DFT results

ωB97M-V/SMD//B3LYP-D4 predicts that the aqueous cleavage of the Si-N bond of Si(NH2)F2-NH2 (a cluster model of silicon nitride) by HF (3 further explicit waters, etchant at 1 mol/L, associative path) (remark: this method missed its lab check) has a complexation free energy at 25 °C (reactant complex minus separated reactants) of 28.8 kJ/mol, a relative Gibbs energy of TS1 (Si-O bond forming and H transfer, 25 °C, separated reactants taken as zero) of 38.2 kJ/mol, a free-energy difference at 25 °C (first intermediate, an adduct, minus separated reactants) of 13.0 kJ/mol, a G_rel of the 2nd TS (2 H transfers, T = 25 °C, zero at isolated reactants) of 22.4 kJ/mol, a G(INT2, adduct) − G(separated reactants) at 25 °C of -23.8 kJ/mol and a ΔG‡ of TS3 (step with 2 H transfers) with respect to the separated reactants at 25 °C of -11.8 kJ/mol.
LC-ωPBE-D3(BJ)/SMD//B3LYP-D4 gives Si-Si scission by HF(aq) (Si model cluster: Si(OH)3-SiH3) (no further explicit waters, etchant at 1 mol/L, direct path with no adduct) (remark: this method missed its lab check) a complexation free energy at 25 °C (reactant complex minus separated reactants) of 6.2 kJ/mol, a Gibbs energy of the transition state relative to the separated reactants (Si-F forms, Si-Si breaks and H transfer, 25 °C) of 166.1 kJ/mol and a Gibbs energy ΔG of the post-reactive complex relative to the reactants at infinite separation (25 °C) of -124.6 kJ/mol.
r2SCAN-D4/SMD//B3LYP-D4 gives the aqueous cleavage of the Si-O bond of Si(OCH3)2(CH=CH2)-OCH3 by acid hydrolysis with H3O⁺ (3 additional explicit H₂O, etchant at 1 mol L⁻¹, associative reaction path) (remark: this method missed its lab check; probably too high, as the hydronium must stay beside the bond) a complexation free energy at 25 °C (reactant complex minus separated reactants) of 15.3 kJ/mol, a relative Gibbs energy of TS1 (Si-O bond forming and H transfer, 25 °C, separated reactants taken as zero) of 77.9 kJ/mol, a relative Gibbs energy of the intermediate adduct (25 °C, separated reactants taken as zero) of 66.4 kJ/mol, a Gibbs free energy of TS2 (Si–O bond cleavage with H transfer) relative to the separated reactants at 25 °C of 66.8 kJ/mol and a Gibbs energy ΔG of the post-reactive complex relative to the reactants at infinite separation (25 °C) of 11.9 kJ/mol.
r2SCAN-D4/SMD//B3LYP-D4 gives Ge–H bond oxidation in GeF3-H by aqueous H2O2 (3 extra explicit H2O, [etchant] = 1 M, multistep oxidation pathway) (remark: this method missed its lab check) a complexation free energy at 25 °C (reactant complex minus separated reactants) of 32.3 kJ/mol, a Gibbs energy of the first transition state relative to the separated reactants (2 Ge-O bonds form, 25 °C) of 45.4 kJ/mol, a free-energy difference at 25 °C (first intermediate, an adduct, minus separated reactants) of 0.8 kJ/mol, a G(INT2, adduct) − G(separated reactants) at 25 °C of 16.8 kJ/mol, a Gibbs energy of the third transition state relative to the separated reactants (H-O forms, Ge-H breaks and O-O breaks, 25 °C) of 57.0 kJ/mol and a Gibbs energy ΔG of the post-reactive complex relative to the reactants at infinite separation (25 °C) of -389.8 kJ/mol.
LC-ωPBE-D3(BJ)/SMD//B3LYP-D4 gives the aqueous cleavage of the Si-N bond of SiCl(OH)2-NHSiH3 (a cluster model of nitride with leftover Cl) by HF with H3O⁺ (3 extra explicit H2O, [preassociated etchant] = 1 M, associative mechanism) (remark: this method missed its lab check) a complexation free energy at 25 °C (reactant complex minus separated reactants) of 21.9 kJ/mol, a ΔG‡(TS1) vs. separated reactants (Si–F formation, 25 °C) of 47.9 kJ/mol, a relative Gibbs energy of the intermediate adduct (25 °C, separated reactants taken as zero) of -23.1 kJ/mol, a ΔG of TS2 vs. separated reactants (Si–N cleavage, 25 °C) of 11.4 kJ/mol and a Gibbs energy ΔG of the post-reactive complex relative to the reactants at infinite separation (25 °C) of -55.6 kJ/mol.
DLPNO-CCSD(T)/CBS//B3LYP-D4 plus ωB97M-V/SMD solvation predicts that water-induced Si–Si bond scission in the SiH(SiH3)(OH)-SiH3 cluster model of silicon in aqueous solution (associative mechanism, in pure water, 3 extra water molecules treated explicitly) (remark: this method missed its lab check) has a complexation free energy at 25 °C (reactant complex minus separated reactants) of 15.8 kJ/mol, a free-energy difference at 25 °C (first intermediate, an adduct, minus separated reactants) of 105.9 kJ/mol, a Gibbs free energy of TS2 (Si–Si bond cleavage) relative to the separated reactants at 25 °C of 114.3 kJ/mol, a Gibbs free energy of the second intermediate (bond cleaved, new group on the central atom) relative to the separated reactants at 25 °C of 96.2 kJ/mol, a ΔG(separated reactants → H-transfer TS3) at 25 °C of 103.8 kJ/mol and a Gibbs energy ΔG of the post-reactive complex relative to the reactants at infinite separation (25 °C) of -79.1 kJ/mol.
r2SCAN-D4/SMD//B3LYP-D4 predicts that the aqueous SiH(GeH3)(SiH3)-GeH3 + OH⁻ reaction (Si–Ge cleavage, SiGe cluster model) (reactants plus 3 explicit H2O, etchant conc. 1 M, direct non-adduct route) (remark: this method missed its lab check) has a complexation free energy at 25 °C (reactant complex minus separated reactants) of 28.3 kJ/mol, a Gibbs free energy of the first transition state (Si–O formation, Si–Ge cleavage and H transfer) relative to the separated reactants at 25 °C of 66.8 kJ/mol, a G_rel of the intermediate after bond scission and attachment of a new group to the center (25 °C, reference: separated reactants) of 26.9 kJ/mol, a Gibbs free energy of the second transition state (H transfer) relative to the separated reactants at 25 °C of 23.9 kJ/mol and a Gibbs energy ΔG of the post-reactive complex relative to the reactants at infinite separation (25 °C) of -40.5 kJ/mol.
ωB97M-V/SMD//B3LYP-D4 predicts that the Si-O bond-breaking step for hydrogen silsesquioxane (cluster model SiH2(OH)-OSiH3) reacting with HF in water (3 additional explicit H₂O, etchant at 1 mol L⁻¹, associative reaction path) (remark: this method missed its lab check) has a complexation free energy at 25 °C (reactant complex minus separated reactants) of 22.1 kJ/mol, a ΔG(separated reactants → TS1) for Si-F formation with 2 H transfers at 25 °C of 47.2 kJ/mol, a free-energy difference at 25 °C (first intermediate, an adduct, minus separated reactants) of 42.3 kJ/mol, a G(INT2, adduct) − G(separated reactants) at 25 °C of 29.9 kJ/mol and a Gibbs energy ΔG of the post-reactive complex relative to the reactants at infinite separation (25 °C) of 17.7 kJ/mol.
ωB97M-V/C-PCM//B3LYP-D4 predicts that the aqueous cleavage of the Si-Si bond of SiH3-SiH3 (a cluster model of silicon) by NH3 (3 further explicit waters, etchant at 1 mol/L, direct path with no adduct) (remark: this method missed its lab check) has a complexation free energy at 25 °C (reactant complex minus separated reactants) of 33.9 kJ/mol, a G_rel of the intermediate after bond scission and attachment of a new group to the center (25 °C, reference: separated reactants) of 130.8 kJ/mol, a G_rel of the 2nd TS (2 H transfers, T = 25 °C, zero at isolated reactants) of 143.3 kJ/mol and a Gibbs energy ΔG of the post-reactive complex relative to the reactants at infinite separation (25 °C) of -36.7 kJ/mol.
PBE0-D3(BJ)/SMD//B3LYP-D4 predicts that the aqueous cleavage of the Al-O bond of Al(OH)2(H2O)-OSi(OH)3 (a cluster model of a silicate of Al) by oxalic acid (extra explicit waters: 3, etchant: 1 M, path: new group binds to the metal first) (remark: this method missed its lab check; includes the metal's uptake of water; the metal may hold too few waters; forms with a further bridge, which can be much lower, were left out) has a complexation free energy at 25 °C (reactant complex minus separated reactants) of -18.3 kJ/mol, a ΔG‡(TS1) vs. separated reactants (Al–O formation, 25 °C) of 1.8 kJ/mol, a ΔG of the first intermediate (bond unbroken, new non-aqua ligand on the metal) vs. separated reactants at 25 °C of -42.9 kJ/mol, a G(TS2) − ΣG(isolated reactants) for the Al–O bond-forming step at 25 °C of -22.8 kJ/mol, a G(INT2) − G(separated reactants) at 25 °C (bond intact, new non-aqua ligand on the metal) of -89.9 kJ/mol and a ΔG(separated reactants → H-transfer TS3) at 25 °C of -50.4 kJ/mol.
LC-ωPBE-D3(BJ)/SMD//B3LYP-D4 predicts that the breaking of the In-N bond in a cluster model of InN, In(OH)2(H2O)-NHIn(OH)2(H2O), by HF with H3O⁺ participation in the aqueous phase (3 extra explicit H2O, [preassociated etchant] = 1 M, via initial coordination of the entering group to the metal) (remark: this method missed its lab check; includes the metal's uptake of water; the metal may hold too few waters; forms with a further bridge, which can be much lower, were left out) has a complexation free energy at 25 °C (reactant complex minus separated reactants) of -110.7 kJ/mol, a ΔG‡(TS1) vs. separated reactants (In–F formation, 25 °C) of -84.7 kJ/mol, a relative Gibbs energy ΔG of the intermediate (bond uncleaved, incoming non-water group bound to the metal, 25 °C, separated reactants as zero) of -117.7 kJ/mol, a Gibbs free energy of TS2 (In–N bond cleavage with H transfer) relative to the separated reactants at 25 °C of -48.0 kJ/mol and a Gibbs energy ΔG of the post-reactive complex relative to the reactants at infinite separation (25 °C) of -115.0 kJ/mol.
r2SCAN-D4/SMD//B3LYP-D4 predicts that the aqueous reaction of H3PO4 with Si(NHSiH3)2F–NHSiH3 (a molecular model of silicon nitride) to cleave the Si–N linkage (3 additional explicit H₂O, etchant at 1 mol L⁻¹, associative reaction path) (remark: this method missed its lab check) has a complexation free energy at 25 °C (reactant complex minus separated reactants) of 23.9 kJ/mol, a ΔG‡(TS1) vs. separated reactants (Si–O formation, 25 °C) of 36.0 kJ/mol, a free-energy difference at 25 °C (first intermediate, an adduct, minus separated reactants) of 25.8 kJ/mol, a Gibbs free energy of the second transition state (H transfer) relative to the separated reactants at 25 °C of 30.7 kJ/mol, a G(INT2, adduct) − G(separated reactants) at 25 °C of 1.1 kJ/mol and a Gibbs energy ΔG at 25 °C of the third intermediate (an adduct) referenced to infinitely separated reactants of -5.7 kJ/mol.